| compound | space group | system | theory | calculated band gap E_g [eV] | experiment |
|---|---|---|---|---|---|
| ZnMgO2 | P3m1, trigonal | -1% equibiaxial strain in (0001) | PBEsol | 1.6 | Mg0.5Zn0.5O (alloy): band gap = 4.5 eV (film) |
| In2RaH6 | R3m, rhombohedral | - | PBEsol+SOC | 2.0 | - |